When the gas-phase ion-pair formation e⁻ + ZrCl2(NEtMe) → ZrCl2⁻ + NEtMe⁺ (rearranged) + e⁻ is calculated with r²SCAN-D4//ωB97X-D3(BJ) (remark: not checked against measurements), the thermodynamic threshold energy at 0 K is 7.99 eV.
When the (Vac<sub>In</sub>–Vac<sub>O</sub>) defect complex in InGaZnO<sub>4</sub> in P2/m, monoclinic (Ga and Zn ordered in rows, charge 0, spin 1/2, on the In site with 6 O at a mean 2.19 Å and the O site with 3 In and 1 Zn at a mean 2.12 Å, about Cs symmetry, nucleus: O with 1 Zn at 2.02 Å and 2 In at 2.22 Å, with the most spin) is calculated with r²SCAN on HSE06 geometries (remark: in a test radical the isotropic part was over 25% off the all-electron value), the ¹⁷O isotropic hyperfine coupling constant is -94.2 MHz and the A<sub>dip</sub>(¹⁷O) (A∥ = A<sub>iso</sub> + 2A_dip) is -117 MHz.
When the reaction O-SiH2I* + OH → O-SiH2(OH)* + I (ligand's substitution by a radical; following O-H* + SiH2I2 → O-SiH2I* + HI; the grafted Si is bonded to one O of the surface) on alpha-cristobalite SiO<sub>2</sub> (101) surface, single silanol coverage 4.9 /nm² (1.63 nm² surface cell) is calculated with r²SCAN+rVV10, the change in the reaction energy on including ZPE, for separated reactants going to separated products is 0.15 eV.
We ran r²SCAN ΔSCF on r²SCAN+rVV10 geometries on a surface Si atom (bonded to 4 N; 0.6 Å below the adsorbate-free surface's top heavy atom) beside reacted WF6 (split into F4W (on N and Si) and 2 × F (on Si)) on β-Si<sub>3</sub>N<sub>4</sub> (0001) surface without adsorbates (adsorbed at an areal density of 0.67/nm²) (remark: its lab check passed, but had no case like this; the surface is metastable, as it has a lower form; other products may be lower) and found that its binding energy E<sub>b</sub> of the silicon 2p3/2 level with respect to the vacuum level of the surface without adsorbates (calibrated to one measured line) is 107.55 eV, its ΔE<sub>B</sub>(Si 2p3/2) relative to the substrate line is 0.74 eV, its initial-state term of ΔE<sub>B</sub>(Si 2p3/2) relative to the substrate line is 0.99 eV and its final-state component of the Si 2p3/2 CLS (referenced to the substrate line) is -0.25 eV.